DFT results

- 0.25 ML O(hcp)/Ru(0001)-(2×2), S atom (bonded to 3 Ru of the surface) of adsorbed atomic S, coverage 0.99 × 10¹⁴ cm⁻²: r2SCAN+rVV10 S(adsorbate)-Ru(surface) bond distance 2.31 Å, perpendicular height above the outermost heavy atom of the adsorbate-free substrate 0.7 Å